Compound; Space group; Functional; Result
Sr2Co5B4; Fmmm; r²SCAN; "n(Co 3d) per atom summed over filled states 7.9; occupied Co 3d band center relative to the Fermi level -1.80 eV; n(B 2p) per atom summed over filled states 2.7; occupied B 2p band center relative to the Fermi level -3.30 eV"
Y4CuZn3; P4/mmm; r²SCAN; "n(Y 4d) per atom summed over filled states 2.4; occupied Y 4d band center relative to the Fermi level -1.81 eV; n(Cu 3d) per atom summed over filled states 9.7; occupied Cu 3d band center relative to the Fermi level -3.14 eV; n(Zn 3d) per atom summed over filled states 9.9; occupied Zn 3d band center relative to the Fermi level -7.22 eV"
InSn4Te5; Immm; r²SCAN+rVV10; "n(In 5s) per atom summed over filled states 1.5; occupied In 5s band center relative to the Fermi level -4.51 eV; n(In 5p) per atom summed over filled states 1.5; n(Sn 5s) per atom summed over filled states 1.9; occupied Sn 5s band center relative to the Fermi level -6.39 eV; n(Sn 5p) per atom summed over filled states 2.0"
MgHf4InC2; P-6m2; r²SCAN; "n(Hf 5d) per atom summed over filled states 3.0; occupied Hf 5d band center relative to the Fermi level -2.48 eV; n(In 5s) per atom summed over filled states 1.1; occupied In 5s band center relative to the Fermi level -5.42 eV; n(In 5p) per atom summed over filled states 2.3; occupied In 5p band center relative to the Fermi level -2.58 eV"
ZnUSbO6; P-31c; r²SCAN+U; "n(Zn 3d) per atom summed over filled states 9.9; centre of gravity of the occupied Zn 3d states with respect to the top of the valence band -4.60 eV; n(U 6d) per atom summed over filled states 1.5; centre of gravity of the occupied U 6d states with respect to the top of the valence band -3.87 eV; n(U 5f) per atom summed over filled states 2.5; centre of gravity of the occupied U 5f states with respect to the top of the valence band -1.32 eV"
Hf2Co3Sn2; R3m; r²SCAN; "n(Hf 5d) per atom summed over filled states 3.2; occupied Hf 5d band center relative to the Fermi level -2.59 eV; n(Co 3d) per atom summed over filled states 7.9; occupied Co 3d band center relative to the Fermi level -1.97 eV; n(Sn 5s) per atom summed over filled states 1.3; occupied Sn 5s band center relative to the Fermi level -8.48 eV"
LaNiAl3; I4mm; r²SCAN; "n(La 5d) per atom summed over filled states 2.3; occupied La 5d band center relative to the Fermi level -2.01 eV; n(La 4f) per atom summed over filled states 0.1; occupied La 4f band center relative to the Fermi level -1.47 eV; n(Ni 3d) per atom summed over filled states 8.9; occupied Ni 3d band center relative to the Fermi level -1.78 eV"
MnScInS3; Cmcm; r²SCAN; "n(Mn 3d) per atom summed over filled states 5.3; centre of gravity of the occupied Mn 3d states with respect to the top of the valence band -3.21 eV; n(Sc 3d) per atom summed over filled states 1.6; n(In 5s) per atom summed over filled states 1.8; centre of gravity of the occupied In 5s states with respect to the top of the valence band -3.49 eV; n(In 5p) per atom summed over filled states 1.0"
Cs3SrMn2F9; P-3m1; r²SCAN+U; "n(Cs 5p) per atom summed over filled states 5.9; centre of gravity of the occupied Cs 5p states with respect to the top of the valence band -6.87 eV; n(Mn 3d) per atom summed over filled states 5.1; centre of gravity of the occupied Mn 3d states with respect to the top of the valence band -1.48 eV; n(F 2p) per atom summed over filled states 5.8; centre of gravity of the occupied F 2p states with respect to the top of the valence band -3.42 eV"
ordered Ga0.875Al0.125As; F-43m; r²SCAN; "n(Ga 4s) per atom summed over filled states 1.1; centre of gravity of the occupied Ga 4s states with respect to the top of the valence band -6.93 eV; n(Ga 4p) per atom summed over filled states 1.8; n(Al 3p) per atom summed over filled states 1.7; n(As 4s) per atom summed over filled states 1.4; centre of gravity of the occupied As 4s states with respect to the top of the valence band -10.97 eV"
YPb2; Cmcm; r²SCAN; "n(Y 4d) per atom summed over filled states 2.1; occupied Y 4d band center relative to the Fermi level -1.85 eV; n(Pb 6s) per atom summed over filled states 1.6; occupied Pb 6s band center relative to the Fermi level -8.47 eV; n(Pb 6p) per atom summed over filled states 2.6; occupied Pb 6p band center relative to the Fermi level -2.20 eV"
Y6BiAs2S3; C2/m; r²SCAN; "n(Y 4d) per atom summed over filled states 2.1; n(Bi 6s) per atom summed over filled states 1.5; occupied Bi 6s band center relative to the Fermi level -11.45 eV; n(Bi 6p) per atom summed over filled states 3.8; occupied Bi 6p band center relative to the Fermi level -2.74 eV; n(As 4s) per atom summed over filled states 1.5"
La3Rh2Ga9; Immm; r²SCAN; "n(La 5d) per atom summed over filled states 2.2; occupied La 5d band center relative to the Fermi level -2.71 eV; n(La 4f) per atom summed over filled states 0.2; occupied La 4f band center relative to the Fermi level -1.75 eV; n(Rh 4d) per atom summed over filled states 8.3; occupied Rh 4d band center relative to the Fermi level -2.41 eV"
HfZrMoPt; P4mm; r²SCAN; "n(Hf 5d) per atom summed over filled states 2.9; occupied Hf 5d band center relative to the Fermi level -2.39 eV; n(Zr 4d) per atom summed over filled states 3.0; occupied Zr 4d band center relative to the Fermi level -2.23 eV; n(Mo 4d) per atom summed over filled states 5.4; occupied Mo 4d band center relative to the Fermi level -1.56 eV"
Ba2AuIn2; Amm2; r²SCAN; "n(In 5p) per atom summed over filled states 2.6; occupied In 5p band center relative to the Fermi level -1.46 eV"
Y2PdPt4Al3; P-4m2; r²SCAN; "n(Y 4d) per atom summed over filled states 1.9; occupied Y 4d band center relative to the Fermi level -2.92 eV; n(Pd 4d) per atom summed over filled states 9.3; occupied Pd 4d band center relative to the Fermi level -3.10 eV; n(Pt 5d) per atom summed over filled states 9.0; occupied Pt 5d band center relative to the Fermi level -3.90 eV"